Calculated properties

- amorphous Si<sub>36</sub>N<sub>22</sub>C<sub>28</sub>H<sub>54</sub> (SiCN:H, [H] = 39 at.%), reaction Si-H + H2O → Si-OH + H2 of one molecule with one Si-H bond, at one 1.48 Å bond picked for a low product, with the attacked Si bonded to 2 H, 1 N and 1 C, and the leaving H to 1 Si: rev-vdW-DF2 on r2SCAN+rVV10 geometries (remark: not checked against measurements; the glass is a bond-switching model) relative energy ΔE of the reactant complex (free gas + empty glass = 0) -0.36 eV